Computed values

When a neutral Se-on-Fe antisite defect in monoclinic FeSeO3F in P2_1/c (48-atom cell) is calculated with DFT (PBEsol) (remark: not the ground state), the total spin moment m_s of the cell is 34 μ_B and the max. atomic spin moment m_s is 3.855 μ_B.